At the transition-state theory on ωB97M-V//r2SCAN+rVV10 level, the reaction O-H* + Ru(tmm)(CO)3 → O-Ru(CO)3(tmm·H)* (Ru(tmm)(CO)3 = tricarbonyl(trimethylenemethane)ruthenium) at a full inhibitor layer of tris(dimethylamino)(methyl)silane (bound by SiMe(NMe2)3 + H* → SiC5H15N2* + C2H7N; 0.7 per nm²) on methylated amorphous SiO2 (a model of SiOCH), with 2.8 Si-CH3 and 1.4 OH per nm² (1.45 nm² cell, gas at 10 Pa) (remark: not checked against measurements; one patch of a glass that a learned potential made; the slab may have a lower form; with estimated vibrations) shows a common logarithm of the forward reaction rate coefficient (per second, from the adsorbed state) at 250 °C of -5.2.